Computed values

rev-vdW-DF2 run on the reaction cyclo[CCCH(O)CHCHCH]* → CCHCHCHCH(C)O* on Ru(10-15) finished: breaking C–C bond length in the transition state = 2.00 Å, magnitude of the imaginary frequency at the transition state in the rigid-slab approximation = 335 cm-1, total net Bader charge of the adsorbed species in the TS geometry = -1.48 e, ΔZPE‡ (forward) = -0.06 eV